Within r2SCAN, an O atom (bonded to 1 In, 1 Ga and 1 Zn at 1.86 to 2.09 Å) in low-density a-InGaZnO4 (ρ = 5.24 g/cm³) (defect-free, quenched sample 5) (remark: such values missed their lab check; a learned potential made the glass) is found to have a quadrupole coupling C_Q of ¹⁷O of 5.89 MHz and a field-gradient asymmetry η of 0.26.

A complex of As on the Si site and an interstitial H atom in quartz (SiO2) in #154 (charge -1, spin 1/2, about C1 symmetry, nucleus: Si with 4 O at 1.60 to 1.63 Å, 3.04 Å from the atom with the most spin) was studied in PBEsol on HSE06 geometries (remark: this charge is never the stable one; the isotropic part lacks core polarization), where its isotropic ²⁹Si hyperfine coupling a equals -12.8 MHz and its axial ²⁹Si hyperfine coupling b (A∥ = a + 2b) equals -1.15 MHz.

An In atom (bonded to 5 O at 2.04 to 2.25 Å) in In-Ga-Zn oxide (amorphous, 1:1:2 metal atomic ratio) (defect-free, quenched sample 5) was studied in LAK on r2SCAN geometries (remark: such values missed their lab check, which had only other elements; a learned potential made the glass), where its quadrupole coupling C_Q of ¹¹⁵In equals -250 MHz.

the aqueous cleavage of the Si-N bond of Si(NH2)2F-NHSiH3 (a cluster model of silicon nitride) by water (2 further explicit waters, in pure water, associative path) was studied in r2SCAN-D4/SMD//B3LYP-D4 (remark: this method missed its lab check; in ωB97M-V/SMD it lies below a neighboring minimum, so is no barrier from that side), where its Gibbs energy of the third transition state relative to the separated reactants (H transfer, 25 °C) equals 9.5 kJ/mol and its Gibbs energy of the fourth transition state relative to the separated reactants (H transfer, 25 °C) equals 9.5 kJ/mol.

Interstitial Au in monoclinic HfO2 in P21/c (charge +1, atom: Hf with 7 O at 2.06 to 2.25 Å and 1 Au at 2.65 Å, 2.7 Å from the defect) was studied in PBEsol ΔSCF on r2SCAN geometries (remark: such values missed their lab check, which had only other elements; the frozen core may make Hf's shifts 10 to 20% too large), where its core-level Hf 4f binding-energy shift (relative to the perfect crystal) equals 0.24 eV.

Within B3LYP-D4/C-PCM with 12 explicit outer waters, [Ba(OH)(H2O)7]⁺(aq) (dodecahedral, singlet) is found to have a mean bond length from Ba to hydroxide of 2.719 Å, a mean bond length from Ba to water of 2.895 Å, a number of hydrogen bonds donated to the outer waters of 13 and a number of hydrogen bonds accepted from the outer waters of 7.

the surface reaction TaF(ads) → Ta(ads) + F(ads) on Al-terminated Al3Ta(110) was studied in harmonic transition-state theory on r2SCAN+rVV10//rev-vdW-DF2 (remark: the same calculation in rev-vdW-DF2 missed its lab check on barriers), where its log10 of the forward rate constant in s⁻¹ (200 °C) equals -0.3, its log10 of the forward rate constant in s⁻¹ (300 °C) equals 1.9, its log10 of the forward rate constant in s⁻¹ (400 °C) equals 3.5 and its log10 of the backward rate constant in s⁻¹ (300 °C, per site at unit coverages) equals 10.0.

A Ti atom (bonded to 2 C at 2.02 Å, 1 O at 2.05 Å and 2 Al at 2.83 to 2.91 Å; bonded to the added O; 2.2 Å into the electrode from the electrode's outer plane) at interstitial O (4.1 Å into the electrode from the electrode's outer plane) in a stack of (001)-oriented monoclinic HfO2 between (001)-oriented Ti3AlC electrodes was studied in LAK ΔSCF on r2SCAN geometries (remark: atoms' shifts narrowly missed their lab check; one small model of the interface; the stack's own moments are left out), where its core-level Ti 2p3/2 binding energy (from the Fermi level, calibrated to one measured line) equals 454.23 eV and its core-level Ti 2p binding-energy shift (relative to the mean line inside the electrode without the defect) equals 0.12 eV.

Within r2SCAN+rVV10, Ce-substituted Pca2₁ ZrO2, 12.5% of cation sites (stress-free, one quasi-random Zr28Ce4O64 cell, uniform polarization reversal through the tetragonal structure) is found to have a volume per cation site (at the transition state) of 34.83 Å³ and a theoretical band gap (at the transition state) of 2.47 eV.

gaseous Mo(NMe2)2⁻ (quartet, anion of: bis(dimethylamido)molybdenum) was studied in ωB97X-D3(BJ), where its Hirshfeld charge on the Mo atom equals -0.07 e, its Hirshfeld charge on each dimethylamido ligand equals -0.47 e, its Hirshfeld spin population on the Mo atom equals 2.90 and its Hirshfeld spin population on each dimethylamido ligand equals 0.05.

A complex of a B substitutional and an interstitial C atom in c-Si (charge 0, spin 1/2, about C2v symmetry, nucleus: Si with 4 Si at 2.34 to 2.36 Å, 4.55 Å from the atom with the most spin, mean of 4 alike) was studied in PBEsol on HSE06 geometries, where its net spin on the atom (in its Voronoi cell) equals 0.014 electrons.

O2 adsorbed on Si-terminated C54-TiSi2(111) was studied in rev-vdW-DF2 (remark: some starts fell apart, so it may be short-lived), where its zero-point energy change on adsorption equals 0.04 eV, its net Bader charge on the adsorbate equals -1.38 e, its work function change on adsorption (one adsorbate per 1.36 nm²) equals 0.34 eV and its highest harmonic wavenumber of the adsorbate equals 666 cm-1.

Within PBEsol, O diffusion along the Σ9 (114)[1-10] symmetric tilt grain boundary in bcc Mo (remark: the same calculation in r2SCAN missed its lab check) is found to have an activation energy including any defect formation (along [1-10]) of 0.85 eV and an activation energy including any defect formation (along [22-1]) of 2.44 eV.

Within B2GP-PLYP-D3(BJ)//ωB97X-D3(BJ), the gas-phase dissociative electron attachment e⁻ + c-C4H6F2 → C4H6F⁻ (SMILES F[C]1CCC1) + F (parent molecule: 1,1-difluorocyclobutane) (remark: not checked against measurements) is found to have a thermochemical threshold energy at 0 K of 4.87 eV.

wurtzite AlN with Sc on 50% of the cation sites (stress-free, one quasi-random Al24Sc24N48 cell, uniform polarization reversal through the layered hexagonal structure) was studied in HSE06 on r2SCAN+rVV10 geometries (remark: not checked against measurements), where its switching barrier equals 16.5 meV per formula unit.

Within HSE06 (partly with r2SCAN force constants) + T-matrix and Boltzmann transport, vanadium on the Al site in α-Al2O3 in #167 (charge -1, 3 unpaired electrons, no free-carrier scattering, 1e20 defects/cm³, averaged over directions) (remark: the same calculation in r2SCAN missed its lab check on dopants that give free carriers; the defect's scattering is probably a little low; leaves out scattering by the defect's spin or reorientation) is found to have a reduction of the lattice thermal conductivity at 300 K of 11 % and an added thermal resistivity at 300 K of 3.3 m K/kW.